Computed values

## α-quartz SiO₂(101̄0) surface, Si termination above O
r2SCAN meta-GGA results
shift of the outer Si atoms toward the vacuum, relative to the slab midplane: -0.68 Å

## HfZrO4 in Pc, Al on Hf's site next to La on Zr's site, an ordered alloy
HSE06 hybrid DFT results
remark: Al_Hf–La_Zr can rearrange into a lower defect
pair binding energy (Al_Hf⁻ + La_Zr⁻ → (Al_Hf–La_Zr)²⁻, > 0 is attractive): 0.13 eV

## monoclinic WRb₂O₄ in No. 12, substitutional F impurity at the O site (F_O), Wyck. 4i, x/a = 0.41, y/b = 0, z/c = 0.65
r²SCAN with HSE06 band edges results
charge-state transition level (+/0) referenced to the VBM: 3.93 eV
donor ionization energy (+/0): 2.25 eV
acceptor ionization energy (0/-): 5.28 eV
charge-state transition level (0/-) under the CBM: 0.89 eV

## orthorhombic BeKPO₄ in No. 33, native O interstitial (Oᵢ)
r²SCAN with HSE06 band edges results
unpaired-electron count n_unp at a net charge of +1: 1
unpaired-electron count n_unp at a net charge of 0: 0.00
unpaired-electron count n_unp at a net charge of -1: 1
unpaired-electron count n_unp at a net charge of -2: 0.00

## 2H-WSe₂, defect pair of a substitutional P impurity at the Se site and a substitutional Nb impurity at the W site (P_Se–Nb_W)
r2SCAN meta-GGA results
pair binding energy (Nb_W⁻ + P_Se⁰ → (Nb_W–P_Se)⁻, > 0 is attractive): -0.20 eV
pair binding energy (Nb_W⁻ + P_Se⁻ → (Nb_W–P_Se)²⁻, > 0 is attractive): -0.63 eV

## TiAl3-type Pd₃V
r2SCAN meta-GGA results
net spin moment: 0.00 μB/atom

## SrIn2Se4 in Fddd, Sr on In's site, site 32h at 0.09 0.0 0.95
r²SCAN+rVV10 with HSE06 band edges results
remark: further charges may be stable
acceptor ionization energy (0/-): 0.82 eV
charge-state transition level (0/-) under the CBM: 1.73 eV

## monoclinic Sn₂TeS₃ in No. 12, S on the Sn site (S_Sn), 4i site, fractional coordinates 0.25, 0, 0.5, growth regime where this defect forms most readily
r²SCAN+rVV10 with HSE06 band edges results
remark: further charges may be stable
defect formation energy at the valence band maximum (q = +2): 2.08 eV
defect formation energy at the valence band maximum (q = +1): 2.64 eV
defect formation energy at the valence band maximum (q = 0): 2.49 eV

## orthorhombic Ga₂InN₃ in No. 36, Ga vacancy (V_Ga)
r²SCAN with HSE06 band edges results
remark: further charges may be stable
zero-phonon line (ZPL) for electron capture at q = +2: 1.11 eV
Franck–Condon relaxation energy on electron trapping by the +2 charge state: 0.76 eV
average vibrational quantum for electron capture by a centre of charge +2: 45 meV
lower bound on the Huang–Rhys factor S for electron capture in charge state +2: 16.8
classical barrier for nonradiative electron capture in the +2 charge state: 0.04 eV

## Mg4P6N12S in I-43m, O on N's site
HSE06 hybrid DFT results
charge-state transition level (+/-) referenced to the VBM: 4.07 eV
charge-state transition level (+/-) under the CBM: 2.28 eV

## cubic ZnY₂Se₄(100) surface in No. 227, half a plane of Zn termination above Y₂Se₄, from the bulk band edges
r²SCAN+rVV10 results
ionization potential (IP): 5.80 eV

## monoclinic Ga₂Ca₃N₄ in No. 15, Ga on the Ca site (Ga_Ca), Wyckoff position 4e (0, 0.1, 0.25), at the chemical potential limit most favorable to the defect
r²SCAN with HSE06 band edges results
defect formation energy E^f for a mid-gap Fermi level: 2.15 eV

## monoclinic ZnGaInO₄ in No. 10, defect pair of an In vacancy and a substitutional Si impurity at the Ga site (V_In–Si_Ga), atomically ordered alloy
HSE06 hybrid DFT results
remark: Si_Ga–v_In(+2) can rearrange into a lower defect; the host may rearrange around Si_Ga–v_In(+2); a lower state of Si_Ga–v_In(+2) may be missing; Si_Ga–v_In(+1) can rearrange into a lower defect; the host may rearrange around Si_Ga–v_In(+1); Si_Ga–v_In can rearrange into a lower defect
charge-state transition level (2+/+) referenced to the VBM: 0.48 eV
charge-state transition level (2+/+) under the CBM: 2.50 eV

## rhombohedral ZnCd₄S₅ in No. 160, S vacancy (V_S), 3a (0, 0, 0.45), allowed μi giving the lowest defect ΔHf
r²SCAN with HSE06 band edges results
remark: further charges may be stable
defect formation energy E^f for a mid-gap Fermi level: 0.74 eV

## rocksalt CdS in No. 225, Cd vacancy (V_Cd), under the most favorable growth conditions for the defect
r²SCAN with HSE06 band edges results
remark: further charges may be stable
defect formation energy E^f for a mid-gap Fermi level: 1.47 eV

## cuspidine-type Ga₂Pr₄O₉, substitutional Er impurity at the Pr site (Er_Pr), Wyckoff position 4e (0.47, 0.59, 0.19), at the chemical potential limit most favorable to the defect
r²SCAN with HSE06 band edges results
defect formation energy at the valence band maximum (q = +2): 0.41 eV
defect formation energy at the valence band maximum (q = +1): -0.55 eV
defect formation energy at the valence band maximum (q = 0): 0.36 eV

## Hg0.486Zn0.514Te in F-43m, random alloy
r²SCAN+rVV10 results
mean first-shell distance R for Hg–Te pairs: 2.81 Å
mean first-shell distance R for Zn–Te pairs: 2.65 Å

## tetragonal Bi₄Ba₈OF₂(101) surface in No. 139, BaO termination above Ba and, on the other side, Ba termination above Bi, Ba and F
r²SCAN+rVV10 results
mean surface energy γ: 0.62 J/m²
average isotropic surface stress (positive = tensile): 0.3 N/m

## monoclinic CrCuAgF₆(111̄) surface in No. 15, half a plane of Ag termination above F and Cu
r²SCAN+U results
Cu magnetic moment (topmost sites, within atomic spheres): 0.62 μB
Cr magnetic moment (topmost sites, within atomic spheres): 2.38 μB

## Si, C on a lattice site (C_Si)
HSE06 hybrid DFT results
magnetic moment (q = 0): 0 μB

## orthorhombic InHg₂CuS₄ in No. 31, Hg vacancy (V_Hg), under the most favorable growth conditions for the defect
r²SCAN with HSE06 band edges results
defect formation energy E^f for a mid-gap Fermi level: 1.56 eV

## tetragonal ZrMgN₂ in No. 141, native N interstitial (Nᵢ)
r²SCAN with HSE06 band edges results
remark: further charges may be stable
unpaired-electron count n_unp at a net charge of +3: 0.00
unpaired-electron count n_unp at a net charge of +2: 1
unpaired-electron count n_unp at a net charge of 0: 1
unpaired-electron count n_unp at a net charge of -1: 0.00

## Ti2Pd2AlSb in I-42d, Sn on Sb's site, in the growth that favours it most
r²SCAN with HSE06 band edges results
defect formation energy at the valence band maximum (q = 0): 0.80 eV
defect formation energy at the valence band maximum (q = -1): 0.89 eV

## monoclinic VSbO₅(110) surface in No. 15, O (out of VO) termination above V (out of VO) and O
r2SCAN meta-GGA results
energy of occupied surface states above the valence band maximum: 0.75 eV
directionally averaged tensile surface stress: 0.2 N/m